DFT results

zircon-type HfSiO4, F–Si complex (FO–SiHf), charge -1, C1 symmetry, atom: the defect's F, with 1 Si and 1 Hf as neighbours by r²SCAN → single-atom spring constant k_max along the stiffest direction with all other atoms clamped 32.7 eV/Å², self-force constant along the middle principal axis with the rest of the lattice frozen 6.76 eV/Å², on-site force constant along the softest direction (all other atoms fixed) 3.06 eV/Å²
non-crystalline In–Ga–Zn oxide with [In]:[Ga]:[Zn] = 2:1:1, O atom (bonded to 2 In and 2 Ga; 3.24 Å from the defect) at interstitial H (charge -1; as a hydroxyl; nearest metals In at 2.8 Å, In at 2.8 Å, In at 2.9 Å, In at 3.0 Å and In at 3.1 Å) by HSE06 on r2SCAN geometries (remark: such values missed their lab check; a learned potential made the glass; it may ionize in a larger cell; metals trap two of the electrons, and in HSE06 such forms are almost never as stable as charge +1; includes a lasting rearrangement of the glass) → nuclear quadrupole coupling constant C_Q of ¹⁷O 4.37 MHz
amorphous TiO2 with 4.1 OH per nm², reaction O-H* + Ru(tmm)(CO)3 → O-Ru(CO)3(tmm·H)* (Ru(tmm)(CO)3 = tricarbonyl(trimethylenemethane)ruthenium) at a full inhibitor layer of acetylacetone (enol) (bound by Hacac + OH* → C5H7O2* + H2O; 2.0 per nm²), less one molecule per cell,, 1.46 nm² cell, gas at 10 Pa by transition-state theory on r2SCAN+rVV10 (remark: not checked against measurements; one patch of a glass that a learned potential made; with estimated vibrations) → k_B T² d ln k/dT for the reaction from the adsorbed state at 250 °C 1.07 eV, log10(A / s⁻¹) for the reaction from the adsorbed state at 250 °C 12.7, log10 of the forward rate constant from the adsorbed state (s⁻¹) at 250 °C 2.4, log10 of the backward rate constant (s⁻¹) at 250 °C 5.6, log₁₀ of the forward reaction rate per surface site (s⁻¹) at 250 °C, back reaction ignored -4.4
the reaction CH3CH* → CH2CH* + H* on Si-terminated TaSi2(10-12) by rev-vdW-DF2 (remark: this method missed its lab check) → barrier height from the adsorbed reactant to the transition state 0.65 eV
gas-phase dissociative ionization e⁻ + MoCl3(NEt2) → MoCl3⁺ + NEt2 + 2 e⁻ by ωB97M-V//ωB97X-D3(BJ) (remark: not checked against measurements) → thermochemical reaction threshold ΔE(0 K) 11.93 eV
two-atom system of uncharged H and Ba in free space, lowest electronic state found, head-on collision, vs. center-of-mass energy by scalar-relativistic ωB97M-V (remark: not checked against measurements) → distance of closest approach r_0 at E = 1000 eV 0.2157 angstrom, distance of closest approach r_0 at E = 3000 eV 0.115 angstrom
bare α-Al2O3(0001), surface Al atom (bonded to 3 O, and to C of the adsorbate; 0.3 Å above the adsorbate-free surface's top heavy atom) beside reacted CF2 (split into CF (on Al and O) and F (on Al)), coverage 0.73 per nm² by HSE06 ΔSCF on r2SCAN+rVV10 geometries (remark: its lab check passed, but had no case like this; other products may be lower) → Al 2p3/2 core-level shift with respect to the substrate line 0.34 eV
IrSi [Pnma], Ir vacancy by RPBE + transition-state theory with r2SCAN vibrations (remark: the same calculation in r2SCAN missed its lab check on diffusion in compounds; the perfect crystal would probably distort at 0 K; a lower path may exist; the crystal distorts easily, so it may depend on the cell) → log10 of the defect diffusion coefficient along the a axis in cm²/s at 300 °C -24.9
gas-phase reaction Ru(MeCp)2 → Ru(cyclo[C(CH2)CHCHCHCH])(MeCp) + H by a collision-limit estimate on CCSD(T)//PBE0-D3(BJ) with Lindemann falloff (remark: not checked against measurements) → log k upper limit (base 10, k in s⁻¹) at 300 °C and 100 Pa N2 -18.3
β-Si3N4(0001) with 6.0 NH2 and 6.0 NH per nm², N atom (in C4H12NSi; bonded to 2 C and Si) of the adsorbed product of the step N-H* + SiH2(NEt2)2 → N-SiH2(NEt2)* + HNEt2, coverage 0.67 per nm² by HSE06 ΔSCF on r2SCAN+rVV10 geometries (remark: not checked against measurements; the product may have lower forms) → core-level N 1s binding-energy shift (relative to N bonded to 2 C and Si in gaseous SiH2(NEt2)2) -1.01 eV
Co substituting for Al at the Σ3 (112)[1-10] symmetric tilt grain boundary in CsCl-type RuAl, one solute atom per 0.87 nm² by GGA-PBEsol (remark: not checked against measurements) → min E_seg vs. substitutional solute in bulk RuAl (E_seg < 0: segregation favored) -0.55 eV
gas-phase dissociative ionization e⁻ + SiCl3(Me-amd) → SiCl3⁺ + Me-amd + 2 e⁻, Me-amd: N,N'-dimethylacetamidinato by ωB97M-V//ωB97X-D3(BJ) (remark: not checked against measurements) → thermochemical reaction threshold ΔE(0 K) 12.16 eV